Calculated properties

According to HSE, tetragonal SrCaO2 (space group No. 123) has a volume of 15.6 Å³/atom. According to PET-OMat-S (machine-learned potential), monoclinic RbHgBr3 (space group No. 12) has a volume of 40.6 Å³/atom.